Q: What does r2SCAN give for Ni$_{3}$Ir$_{3}$Ga$_{2}$ (space group Pmmm, orthorhombic)?
A: The electrons per atom (filled shells, Ni 3d) is 8.8, the band centre from the Fermi level (filled shells, Ni 3d) is -1.95 eV, the electrons per atom (filled shells, Ir 5d) is 8.1, the band centre from the Fermi level (filled shells, Ir 5d) is -3.26 eV, the electrons per atom (filled shells, Ga 4s) is 1.1 and the band centre from the Fermi level (filled shells, Ga 4s) is -8.12 eV.